Simulation summary

[PBEsol ΔSCF on r2SCAN+rVV10 geometries] hydroxylated wurtzite ZnO(0001) surface with 5.6 OH per nm² in bridge sites, O atom (bonded to Mo) of intact adsorbed MoO2Cl2, coverage 0.92 per nm² (remark: its lab check passed, but had no case like this; the slab has an unscreened polarization field; partly dissociated, with a bond stretched by over 18%; the slab's own field lowers the top's lines by roughly 0.2 eV against the substrate's; a bond of the surface opens; less sure, as electrons probably drifted into a level that the hole pulls down): O 1s BE (vs. E_vac of the adsorbate-free surface, one-point calibration to experiment) = 534.31 eV, O 1s binding energy shift relative to the substrate peak = 0.78 eV